Simulation summary

When cubic YPtAgAu (F$\bar{4}$3m) is calculated with DFT-r2SCAN, the intensity reflection coefficient at 450 nm is 43 %, the intensity reflection coefficient at 550 nm is 48 %, the intensity reflection coefficient at 633 nm is 75 % and the intensity reflection coefficient at 650 nm is 78 %.
We ran DFT-r2SCAN on triclinic YbPt(CO$_{3}$)$_{2}$ (P$\bar{1}$) and found that its average Bader charge of Yb is 1.91 e, its average Bader charge of Pt is 0.87 e, its average Bader charge of C is 2.34 e and its average Bader charge of O is -1.24 e.
We ran r²SCAN+rVV10 on triclinic C$_{16}$H$_{14}$N$_{2}$O$_{4}$S (P$\bar{1}$) and found that its E$_{hull}$ is 216 meV atom⁻¹, its cohesive energy is 5.09 eV/atom and its mass density is 1.54 g/cc.
We ran DFT-r2SCAN on TmCo2Si2 (I4/mmm) and found that its reflectance dip wavelength is 480 nm and its reflectivity at the dip is 38 %.
When MgCu5 (R32) is calculated with DFT-r2SCAN, the ρλ product along the least favorable axis is 9.30 ×10⁻¹⁶ Ω m².
We ran r²SCAN+U on triclinic Li$_{3}$FeIrO$_{5}$ (P$\bar{1}$) and found that its formation energy is -1.7 eV/atom.
We ran DFT-r2SCAN on monoclinic RbCd$_{3}$V$_{3}$O$_{11}$ (P2$_{1}$/c) and found that its electric field gradient (EFG) V$_{zz}$ at rubidium nuclei is -1.99 ×10²¹ V/m², its η of the EFG at Rb is 0.30, its magnitude of the Rb quadrupole coupling constant is 6.42 MHz and its max. NQR freq. (Rb) is 3.26 MHz.
When monoclinic CaSnI$_{4}$ (C2/m) is calculated with r²SCAN+rVV10, the E$_{hull}$ is 0.0 meV atom⁻¹, the cohesive energy is 3.10 eV/atom, the mass density is 4.55 g/cc and the DFT+SOC formation energy is -1.166 eV/atom.
We ran r²SCAN shifted to the HSE06 gap + spin-orbit coupling on monoclinic Ag₂HgSnTe₃S (Cm) and found that its n(589 nm) at 18° from the a axis is 2.92, its principal refractive index at 589 nm (axis inclined 17° to c) is 3.27 and its refractive index for 589 nm light polarised parallel to the b-axis is 3.22.
When trigonal Mn$_{2}$BrF$_{3}$ (P$\bar{3}$m1) is calculated with r²SCAN+U+rVV10, the energy separation between the spin-up and spin-down valence band maxima is 1.64 eV and the energy of the other spin channel's band edge above the conduction band minimum is 0.58 eV.
We ran DFT-r2SCAN on tetragonal Fe$_{2}$WAl (P4/mmm) and found that its N(E$_{F}$) with SOC is 0.45 per eV per atom and its cohesive energy E$_{c}$ including the spin-orbit interaction is 5.13 eV/atom.
When Y3N2 (R-3m) is calculated with r²SCAN+rVV10, the shear modulus μ is 49.3 GPa, the modulus of elasticity is 127 GPa, the Poisson's ratio (μ) is 0.29, the mass density is 5.34 g/cc, the bulk modulus −V(∂P/∂V) is 101 GPa and the Ranganathan–Ostoja-Starzewski anisotropy index is 3.1.